DFT results

[DFT (PBEsol)] BaAu2AlGa in Pmm2, +2.4% [010]/[001] shear strain: N(E) within ~0.2 eV of E_F = 0.578 states/eV per atom, strain energy E_s = 0.968 meV atom⁻¹, shearing stress (τ) = 0.596 GPa